Computed values

ωB97X-D3(BJ) gives gaseous Ti(OEt)⁺ (triplet, cation of: ethoxotitanium) a titanium–oxygen distance of 1.716 angstrom.
B3LYP-D4/C-PCM gives TS2 for Ti–O cleavage in Ti(OH)₃-OTi(OH)₃ (TiO₂ cluster model) by F⁻ in water (3 further explicit waters, etchant at 1 mol/L, a path on which the metal first binds the new group; at this point: Ti-O breaks) a distance between the central Ti and the leaving O of 2.915 angstrom and an imaginary frequency magnitude of 78 cm-1.
B3LYP-D4/C-PCM predicts that the second transition state in the aqueous cleavage of the Ti-O bond of Ti(OH)3-OSi(OH)3 (a cluster model of a silicate of Ti) by H2O2 (keeping its O-O bond) (3 further explicit waters, etchant at 1 mol/L, a path on which the metal first binds the new group; at this point: Ti-O breaks) has a distance between the central Ti and the leaving O of 3.059 angstrom and an imaginary frequency magnitude of 60 cm-1.
B3LYP-D4/C-PCM gives the first transition state encountered when aqueous F⁻ breaks the Ti-O bond of Ti(OH)₃-OTi(OH)₃ (a cluster representing TiO₂) (3 further explicit waters, etchant at 1 mol/L, a path on which the metal first binds the new group; at this point: Ti-F forms) a distance between the central Ti and the leaving O of 1.834 angstrom, an imaginary frequency magnitude of 125 cm-1, a forming Ti–F bond distance of 2.719 angstrom and a forming bond–leaving group bond angle of 82 °.
B3LYP-D4/C-PCM gives the first saddle point on the reaction path for Ti–O bond rupture by HCl in water-solvated TiF₃-OTi(OH)₃ (cluster model for TiO₂) (3 further explicit waters, etchant at 1 mol/L, its parts already together, a path on which the metal first binds the new group; at this point: Ti-Cl forms) a distance between the central Ti and the leaving O of 1.744 angstrom, an imaginary frequency magnitude of 58 cm-1, a forming Ti–Cl bond distance of 3.448 angstrom and a forming bond–leaving group bond angle of 76 °.
ωB97X-D3(BJ) gives gaseous Ti(OEt)3⁺ (singlet, cation of: triethoxotitanium) a Ti–O interatomic distance (central atom to ligand) of 1.729 angstrom and an O–Ti–O interatomic angle of 115 °.
ωB97X-D3(BJ) predicts that gaseous TiOCl2⁻ (doublet, anion of: dichlorooxotitanium) has a titanium–oxygen distance of 1.636 angstrom, a Ti–Cl interatomic distance (central atom to ligand) of 2.350 angstrom, a Cl–Ti–Cl interatomic angle of 121 ° and a Cl–Ti–O valence angle of 119 °.
B3LYP-D4/C-PCM gives the transition state in the aqueous cleavage of the Ti-O bond of TiF3-OTi(OH)3 (a cluster model of TiO2) by water (3 further explicit waters, in pure water, hydrolysis; at this point: Ti-O breaks) a distance between the central Ti and the leaving O of 3.026 angstrom and an imaginary frequency magnitude of 98 cm-1.
B3LYP-D4/C-PCM gives the second intermediate in the aqueous cleavage of the Ti-O bond of Ti(OH)3-OSi(OH)3 (a cluster model of a silicate of Ti) by HCl (3 further explicit waters, etchant at 1 mol/L, its parts already together, a path on which the metal first binds the new group; at this point: with the bond whole and a new group other than water on the metal) a distance between the central Ti and the leaving O of 2.120 angstrom, a titanium–chlorine distance in the new bond of 2.376 angstrom and an angle between the newly formed bond and the leaving-group bond of 157 °.
B3LYP-D4/C-PCM predicts that transition state 3 in the aqueous-phase Ti–O scission of the TiO₂ model cluster Ti(OH)₃-OTi(OH)₃ by H₃PO₄ (3 further explicit waters, etchant at 1 mol/L, a path on which the metal first binds the new group; at this point: H transfer) has a distance between the central Ti and the leaving O of 1.975 angstrom and an imaginary frequency magnitude of 747 cm-1.
B3LYP-D4/C-PCM predicts that the third intermediate in the aqueous cleavage of the Ti-O bond of Ti(OH)3-OTi(OH)3 (a cluster model of TiO2) by HF2⁻ (3 further explicit waters, etchant at 1 mol/L, a path on which the metal first binds the new group; at this point: with the bond whole and a new group other than water on the metal) has a distance between the central Ti and the leaving O of 2.032 angstrom.
PBE0-D3(BJ) predicts that gaseous Ti(OMe)4(AsH3) has an interatomic distance between the central titanium atom and the oxygen atom of the ligand of 1.792 angstrom, an interatomic distance between the central titanium atom and the arsenic atom of the ligand of 3.836 angstrom, an intrinsic atomic orbital (IAO) charge of the central Ti atom of 1.50 e and a Q_Bader of the central Ti of 2.32 e.
B3LYP-D4/C-PCM predicts that the second intermediate in the aqueous cleavage of the Ti-O bond of Ti(OH)3-OSi(OH)3 (a cluster model of a silicate of Ti) by F⁻ (3 further explicit waters, etchant at 1 mol/L, a path on which the metal first binds the new group; at this point: with the bond whole and a new group other than water on the metal) has a distance between the central Ti and the leaving O of 2.263 angstrom, a titanium–fluorine distance in the new bond of 1.863 angstrom and an angle between the newly formed bond and the leaving-group bond of 165 °.